{"compound": "Ta3VCr2Co2", "space_group": "I4mm", "method": "PET-OMat-S (machine-learned potential)", "B0 [GPa]": 207}
{"compound": "FeCoPdNi", "space_group": "P4mm", "method": "EAM (force field)", "B0 [GPa]": 166}
{"compound": "BaGeP2", "space_group": "I-42d", "method": "PBEsol", "B0 [GPa]": 51}
{"compound": "Rb2LiIrH6", "space_group": "P-3m1", "method": "PBEsol", "B0 [GPa]": 17}